Simulation summary

With SevenNet-0 (machine-learned potential), we obtain for Co3Cd2 (P4/mmm) (remark: doubtful: it relaxed to a cell whose proportions differ from the given one's by over 8%; without LO-TO splitting) a highest zone-center phonon frequency of 224 cm⁻¹.